a-InZnO (In:Zn = 1:1), O atom (bonded to 2 In and 2 Zn; 2.82 Å from the defect) at an O vacancy (charge 0; the missing O was bonded to 1 In and 3 Zn; nearest metals In at 1.5 Å, Zn at 1.9 Å, Zn at 2.2 Å, Zn at 2.9 Å and Zn at 3.3 Å) by r²SCAN (remark: not checked against measurements; a learned potential made the glass; with the core hole its sign may differ) => initial-state O 1s binding-energy shift (relative to its element's mean in the defect-free film) -0.17 eV, initial-state O 1s binding-energy shift (relative to the same atom without the defect) 0.09 eV